First-principles data

HfZr3O8 (space group P-42m, no. 111), Nb replacing Zr (site 1 of 2), 1 in 6; HSE06@PBE; computed widest DOS gap near the Fermi level EF 3.542 eV; computed E_LUMO − E_HOMO 1.760 eV; net μ_spin per cell 1 Bohr magnetons; largest single-site spin moment (m_max) 0.717 Bohr magnetons
Al2PSb (space group P3m1), neutral Sb-on-P antisite, 36-atom cell; hybrid DFT (HSE06); computed widest DOS gap near the Fermi level EF 1.160 eV; computed E_LUMO − E_HOMO 1.160 eV
GeSiO4 (space group Cmmm), N substituting for O (next to 2 Ge and 1 Si), 1 in 16; DFT (r2SCAN); computed widest DOS gap near the Fermi level EF 2.296 eV; computed E_LUMO − E_HOMO 1.521 eV
Al7GaP4As4 (space group Pmm2, no. 25), neutral As antisite on the P site (next to 4 Al), 32-atom cell; PBE0@PBE (remark: doubtful); computed widest DOS gap near the Fermi level EF 2.564 eV
Ga5AlAs6 (space group R3), Si substituting for As (site 3 of 4), 1 in 12; DFT-PBE; computed widest DOS gap near the Fermi level EF 0.364 eV; computed E_LUMO − E_HOMO 0.000 eV
Bi2Sb2STe5 (space group Cm, no. 8), neutral Sb interstitial, 30-atom cell; rVV10; computed widest DOS gap near the Fermi level EF 0.345 eV; computed E_LUMO − E_HOMO 0.000 eV
CdZnO2 (space group P3m1, no. 156); hybrid DFT (HSE06); computed widest DOS gap near the Fermi level EF 0.959 eV; computed E_LUMO − E_HOMO 0.959 eV
WMoSSe3 (space group P3m1, no. 156), neutral vacant Se site (site 3 of 3), 24-atom cell; r²SCAN+rVV10; computed widest DOS gap near the Fermi level EF 0.395 eV; computed E_LUMO − E_HOMO 0.395 eV
zinc-blende AlAs (space group F-43m); DFT (r2SCAN); computed widest DOS gap near the Fermi level EF 1.804 eV; computed E_LUMO − E_HOMO 1.804 eV; vs measured: band gap 2.16 eV (298 K)
Sc4AlInN6 (space group C2, no. 5), Si replacing N (site 1 of 3), 1 in 24; B3LYP (remark: doubtful); computed widest DOS gap near the Fermi level EF 1.179 eV
MgSnO2 (space group Pm, no. 6), Al replacing Mg (site 2 of 3), 1 in 6; r²SCAN+D3(BJ) (remark: doubtful); computed widest DOS gap near the Fermi level EF 1.580 eV
MgCdIn4S8 (space group F-43m); hybrid DFT (HSE06); computed widest DOS gap near the Fermi level EF 2.563 eV; computed E_LUMO − E_HOMO 2.563 eV